Calculated properties

- ordered Hf0.4Zr0.2Ti0.4S2 (space group C2, No. 5), freestanding sheet, 1L: PBE+D3(BJ) heat of formation -1.5 eV atom⁻¹